Q: What does PBEsol ΔSCF on r2SCAN+rVV10 geometries give for a surface Al atom (bonded to 5 O, and to O of the adsorbate; 2.0 Å below the adsorbate-free surface's top heavy atom) beside intact adsorbed HCHO on non-crystalline Al2O3 carrying 7.2 OH per nm² of surface (θ = 0.90 nm⁻²) (remark: one small patch, and a learned potential made the glass; the surface is metastable, as it has a lower form; at best metastable, as a reacted form is lower)?
A: The Al 2p3/2 chemical shift referenced to the substrate's own Al 2p3/2 line is 0.70 eV.

Q: What does ωB97M-V//ωB97X-D3(BJ) give for gaseous Se(OMe)2 (name: dimethoxoselenium) (remark: not checked against measurements; spin-contaminated)?
A: The E(neutral) − E(anion) at the anion's equilibrium geometry is 2.77 eV.

Q: What does RPBE give for Ir-vacancy-assisted migration of Ir-site Cr in fcc Ir (space group Fm-3m) (path: the lowest for long-range travel) (remark: a rival form or path lies close; the same calculation in PBEsol missed its lab check)?
A: The migration volume ΔVm = ∂Em/∂P is 3.0 Å3, the rate of change of the diffusion barrier with equibiaxial tensile strain in the (111) plane, lowest value over orientations is -146 meV/%, the highest slope of migration energy vs. tensile biaxial strain in the (111) plane among hop orientations is -73 meV/%, the lowest (signed) strain coefficient of the migration energy among orientations, under uniaxial tension along [100] is -131 meV/% and the upper limit over orientations of the slope of hopping barrier versus tensile strain, uniaxial loading along [100] is 24 meV/%.

Q: What does r2SCAN meta-GGA give for a Zn atom (bonded to 4 O at 1.98 to 2.05 Å) in amorphous In-Zn oxide (In:Zn = 1:3) (defect-free, quenched sample 1) (remark: such values missed their lab check; a learned potential made the glass)?
A: The zinc-67 quadrupolar coupling C_Q is 21.4 MHz and the quadrupolar asymmetry is 0.27.

Task: estimate the PBE0-D3(BJ)//ωB97X-D3(BJ) result for TiCl(NH2)3 → Ti(NH2)3 + Cl (gas phase) (remark: not checked against measurements).
Answer: bond dissociation energy at 0 K 4.47 eV

Task: estimate the RPBE//rev-vdW-DF2 result for N2 adsorbed on the Hf/N-terminated HfN(100) surface (remark: the same calculation in rev-vdW-DF2 missed its lab check; the program warned about an electronic state).
Answer: ΔE_ads (negative for stable adsorption) -0.34 eV and E_form using NH3 gas and H2 gas as references 1.27 eV

Task: estimate the transition-state theory on r2SCAN+rVV10 result for the reaction Ru(tmm)(CO)3 → Ru(tmm)(CO)2* + CO (Ru(tmm)(CO)3 = tricarbonyl(trimethylenemethane)ruthenium) at a full inhibitor layer of acetic acid (bound by AcOH + OH* → C2H3O2* + H2O; 4.1 per nm²) on non-crystalline TiO2 with 4.1 surface OH groups per square nanometer (cell footprint 1.46 nm², gas pressure set to 10 Pa) (remark: not checked against measurements; an unconfirmed saddle; one patch of a glass that a learned potential made; with estimated vibrations).
Answer: activation energy of the reaction from the adsorbed state, from the local Arrhenius slope at 250 °C 1.90 eV, base-10 logarithm of the Arrhenius A factor for reaction from the adsorbed precursor state in s⁻¹ at 250 °C 12.7, log10(k/s⁻¹) from the adsorbed state at 250 °C -5.5, log10 of the backward rate constant (s⁻¹) at 250 °C 8.6 and log10 of the reactive uptake coefficient at 250 °C -16.6

Q: What does r2SCAN+rVV10 give for the clean Al(110) surface after uptake of 26.7 O atoms/nm² (periodic surface cell, 0.90 nm² in area) (remark: a rebuilt layer, which a real surface needn't reach; this method missed its lab check on level shifts)?
A: The work function Φ is 4.63 eV and the shift in work function (ΔΦ) caused by the surface modification is 0.45 eV.

Q: What does r2SCAN meta-GGA give for a vacant N site near the interface of Si3N4 on both polar faces of Al0.25Ga0.75N (3.3 Å into Al0.25Ga0.75N from interface 2, N-face Al0.25Ga0.75N (000-1) / Si3N4, mixed 1 Al, 3 Ga coordination) (remark: one site in one model; the same calculation in HSE06 missed its lab check)?
A: The energy of the +1/-1 transition level relative to the valence-band edge of Al0.25Ga0.75N is 2.35 eV.

Q: What does transition-state theory on rev-vdW-DF2//r2SCAN+rVV10 give for MoOCl4 adsorbed on a full inhibitor layer of butanethiol (bound by BuSH → C4H9S* + ½ H2; 5.9 per nm²) on Mo(110) (clean surface) (cell footprint 1.54 nm², gas pressure set to 10 Pa) (remark: not checked against measurements; each molecule is taken to wait as the bound ion; it binds more strongly between the inhibitors; the adsorbed precursor is ionized, so this holds only at about one per cell; with estimated vibrations)?
A: The common logarithm of the fraction of sites occupied by the intact molecule at equilibrium at 400 °C, disregarding reactions is -1.3.

Q: What does ωB97M-V//ωB97X-D3(BJ) give for the gas-phase dissociative electron attachment e⁻ + GeF4(SMe2) → GeF4⁻ + Me2S (remark: not checked against measurements)?
A: The thermochemical onset at 0 K is -1.03 eV.

Task: estimate the PBE0-D3(BJ)//ωB97X-D3(BJ) result for the gas-phase dissociative electron attachment e⁻ + GeOBr2 → GeOBr⁻ + Br (remark: not checked against measurements).
Answer: thermochemical onset at 0 K -0.68 eV

Task: estimate the r2SCAN-D4//rev-vdW-DF2 result for solid Zr(C5H15N2Si)3Cl (C5H15N2Si has SMILES CN(C)[N-][Si](C)(C)C) (molecular crystal, SG P21/c, 4 f.u./primitive cell) (remark: the same calculation in rev-vdW-DF2 missed its lab check on differences between like compounds).
Answer: sublimation energy at 0 K without ZPE 122.2 kJ/mol, latent heat of sublimation at 298 K, estimated by subtracting 2RT from the static energy 117.2 kJ/mol and D4 London dispersion contribution to the sublimation energy (no vibrations) 80.9 kJ/mol

Task: estimate the r2SCAN+rVV10//rev-vdW-DF2 result for TaCl4 (space group C2/m) (remark: not checked against measurements).
Answer: ΔfH at T = 298 K, harmonic, referenced to Ta(s) + Cl2(g) at p(Cl2) = 1 bar -1.610 eV atom⁻¹

Task: estimate the PBE0-D3(BJ) on r2SCAN+rVV10 geometries result for one Xe atom in hydrogenated amorphous silicon carbonitride (SiCN:H) with 39% H (modelled as Si36N22C28H54) (at one cell's lowest site, centred 2.11 Å from the nearest atom of the undisturbed glass, closest contact Xe to H 2.76 Å) (remark: not checked against measurements; the glass is a bond-switching model).
Answer: binding energy of the dissolved species in the host (free gas as zero, negative if bound) 0.09 eV

Q: What does detailed balance with unit sticking on r2SCAN+rVV10//rev-vdW-DF2 give for H2 adsorbed on the TiSi2 (131) facet terminated by silicon and titanium (C54 structure, a axis shortest, c axis longest) (remark: the same calculation in rev-vdW-DF2 missed its lab check on binding energies)?
A: The log10 of the desorption rate constant in s⁻¹ at 200 °C is 9.9, the log10 of the desorption rate constant in s⁻¹ at 300 °C is 10.6 and the log10 of the desorption rate constant in s⁻¹ at 400 °C is 11.0.

Q: What does r2SCAN with semicore states give for an O atom (bonded to 2 In and 1 Ga at 1.92 to 2.24 Å) in amorphous In-Ga oxide (In:Ga = 1:1) (defect-free, quenched sample 1) (remark: such values missed their lab check; a learned potential made the glass)?
A: The ¹⁷O quadrupolar coupling constant C_Q is 3.76 MHz.

Task: estimate the LAK on r2SCAN geometries result for an O atom (neighbours Ga at 1.83 Å (which has 3 O), Ga at 1.87 Å (4 O), Zn at 2.02 Å (4 O); 3.07 Å from the defect) at an O vacancy (charge +1; the missing O was bonded to 3 Ga; nearest metals Ga at 1.7 Å, Ga at 1.9 Å, Ga at 2.6 Å, Ga at 3.4 Å and Zn at 3.4 Å) in a-In–Ga–Zn–O with cation ratio In:Ga:Zn = 1:2:1 (remark: not checked against measurements; a learned potential made the glass; this form is never the stable one in HSE06).
Answer: ¹⁷O isotropic hyperfine coupling constant -34.2 MHz, smallest-magnitude ¹⁷O A-tensor principal component -19.8 MHz, principal value of A(¹⁷O) with the second-largest magnitude -20.1 MHz and oxygen-17 principal hyperfine parameter A of largest magnitude -62.6 MHz

Task: estimate the r2SCAN meta-GGA result for an O atom (bonded to 4 Zn; 3.51 Å from the defect) at an O vacancy (charge +2; the missing O was bonded to 1 Ga and 3 Zn; nearest metals Zn at 2.1 Å, Zn at 2.2 Å, Zn at 2.3 Å, Ga at 2.4 Å and Zn at 3.5 Å) in non-crystalline Ga-Zn oxide of metal composition Ga:Zn = 1:5 (remark: such values missed their lab check; a learned potential made the glass; includes a lasting rearrangement of the glass).
Answer: ¹⁷O quadrupolar coupling constant C_Q -2.83 MHz and quadrupolar asymmetry 0.15

Q: What does scalar-relativistic r2SCAN give for a two-atom system of uncharged Te and Pt in free space (lowest-energy electronic state found)?
A: The energy spacing of the two most stable electronic configurations identified at an interatomic distance of 1.6 Å is 0.95 eV, the energy spacing of the two most stable electronic configurations identified at an interatomic distance of 1.8 Å is 0.96 eV, the energy spacing of the two most stable electronic configurations identified at an interatomic distance of 2 Å is 0.98 eV and the energy spacing of the two most stable electronic configurations identified at an interatomic distance of 2.2 Å is 0.98 eV.

Task: estimate the HSE06 ΔSCF on r2SCAN+rVV10 geometries result for a Mo atom (in C8H20MoN3; bonded to 3 N, and to O of the surface) of the adsorbed product of the step O-Mo(NtBu)2(NMe2)* + NH3 → O-Mo(NtBu)2(NH2)* + HNMe2 (earlier: Mo(NtBu)2(NMe2)2 binds at O-H and loses NMe2 as HNMe2) on α-cristobalite SiO2(101) with 4.9 single silanols per nm² (coverage 0.61 per nm²) (remark: not checked against measurements; the product may have lower forms; less sure for a transition metal in a compound).
Answer: core-level Mo 3d5/2 binding-energy shift (relative to Mo bonded to 4 N in gaseous Mo(NtBu)2(NMe2)2) 1.35 eV

Q: What does dielectric-dependent range-separated hybrid r2SCAN give for Au adatom defect on a suspended 1T-HfS2 monolayer (remark: a shallow level, mostly set by the cell's size; depends on the cell's size; such values missed their lab check)?
A: The (+/0) thermodynamic transition level above the valence band edge is 2.35 eV, the donor ionization energy (+/0) is 0.70 eV and the CTL (+1/0) w.r.t. vacuum is -5.14 eV.

Task: estimate the HSE06 hybrid DFT result for a vacancy of C next to a vacancy of Si in 4H-SiC (space group P63mc) (on the hexagonal site of Si and the quasi-cubic site of C, net spin 1 μB at charge +1 and 2 μB at charge 0) (remark: the spin is unsure; may be a broken-symmetry spin state).
Answer: (+/0) thermodynamic transition level above the valence band edge 1.04 eV and donor ionization energy (+/0) 2.11 eV

Task: estimate the scalar-relativistic Hartree-Fock result for a two-atom system of uncharged P and Bi in free space (lowest state found, referenced to the free atoms) (remark: not checked against measurements; lacks spin-orbit coupling, which matters here).
Answer: two-body interaction energy at 1 Å separation 158.7 eV, two-body interaction energy at 1.1 Å separation 105.5 eV, two-body interaction energy at 1.2 Å separation 71.34 eV, two-body interaction energy at 1.3 Å separation 48.46 eV, two-body interaction energy at 1.4 Å separation 32.64 eV and two-body interaction energy at 1.5 Å separation 21.55 eV

Task: estimate the r2SCAN+rVV10 result for P42/nmc tetragonal Hf0.5Zr0.5O2, La on 6.25% of cation sites, compensating O vacancies on 1.56% of O sites (epitaxially strained to the (111) plane of the polar phase at +2% biaxial strain, in its own lowest-energy orientation, single Hf15Zr15La2O63 SQS) (remark: this method missed its lab check; the tetragonal cell is distorted, and is tetragonal only on average).
Answer: tr(ε^S)/3 (static, relative) 39.3, strain-clamped static relative permittivity normal to the film, c axis at about 55° to the normal 34.0, minimum principal static dielectric constant (clamped, constant strain) 21.3, intermediate principal static dielectric constant (strain-clamped) 38.6 and ε_max^S (static, largest principal value) 57.9

Q: What does r2SCAN+rVV10 give for tetragonal (P4mm) BaTiO3(001) sandwiched between short-circuited Al(001) electrodes (16 cation planes thick, ending in TiO2 below and BaO above, fcc Al strained to fit the film, abrupt single-domain model, polarized away from the top interface, planes counted from the interface that the polarization points away from) (remark: not checked against measurements; an electrode reconstructed)?
A: The out-of-plane polar off-centering of cations relative to anions in cation plane 13 is 0.02 Å, the out-of-plane polar off-centering of cations relative to anions in cation plane 14 is -0.02 Å, the out-of-plane polar off-centering of cations relative to anions in cation plane 15 is -0.04 Å and the out-of-plane polar off-centering of cations relative to anions in cation plane 16 is -0.13 Å.

Q: What does RPBE on rescaled rev-vdW-DF2 geometries give for the Mo3Si(110) slab with one Zn atom substituted at the Mo site 0.6 Å below its Si-terminated surface (remark: the same calculation in rev-vdW-DF2 missed its lab check on pure metals)?
A: The substitution energy of Zn for Mo relative to bulk Zn and bulk Mo is 0.71 eV and the energy of the impurity at this site relative to the same kind of site 4.1 Å deep (negative means more stable here) is -0.96 eV.

Task: estimate the PBE0-D3(BJ)//ωB97X-D3(BJ) result for the gas-phase dissociative ionization e⁻ + Ru(EtCp)(CO) → Ru(EtCp) + CO⁺ + 2 e⁻ (remark: not checked against measurements).
Answer: thermochemical onset at 0 K 16.54 eV

Task: estimate the TASK on r2SCAN geometries result for cubic In2O3 (Ia-3) doped with 1.9×10²¹ cm⁻³ Sc (6.25% of the In sites) (dopants: neutral and periodic, site neighbors: 6 O, lattice: undoped r2SCAN, site symmetry: 2, SOC: off) (remark: not checked against measurements; another form is close in energy, and other methods may prefer it).
Answer: folding-corrected conduction band slope dE/dk relative to the undoped band's, at the energy one electron per dopant would fill up to 0.97, conduction-band spectral weight after unfolding, at the energy one electron per impurity atom would reach 95 %, Sc character of the conduction band at the Fermi level corresponding to one electron per dopant 1.5 % and projected weight of the undoped conduction band on the atom to be replaced, at the level one electron per dopant would reach 3.3 %

Q: What does ωB97X-D3(BJ) give for the prereaction adduct in the vapor-phase silylation MoBr4 + SiH4 → Mo(SiH3)Br3 + HBr (triplet spin state)?
A: The d(H–Br) for the bond formed by the reaction is 2.70 Å and the Mayer bond index of the H-Br bond that the reaction creates is 0.00.

Task: estimate the a collision-limit estimate on PBE0-D3(BJ) result for the gas-phase reaction Y(tBu)Cl2 → YCl2 + tBu (remark: not checked against measurements).
Answer: log10 of an upper bound on the high-pressure rate constant in s⁻¹ at 200 °C -6.4, log10 of an upper bound on the high-pressure rate constant in s⁻¹ at 300 °C -1.9 and log10 of an upper bound on the high-pressure rate constant in s⁻¹ at 400 °C 1.2

Task: estimate the PBEsol ΔSCF on r2SCAN+rVV10 geometries result for a surface Mg atom (bonded to 5 O, and to Cl of the adsorbate; 0.1 Å above the adsorbate-free surface's top heavy atom; one of 2 alike) beside intact adsorbed SiH2Cl2 on clean MgO(100) slab (θ = 0.71 nm⁻²) (remark: its lab check passed, but had no case like this; its calibration, in a metal, may not carry over; a bond of the surface opens).
Answer: binding energy Eb of the magnesium 2p3/2 level with respect to the vacuum level of the surface without adsorbates (calibrated to one measured line) 53.71 eV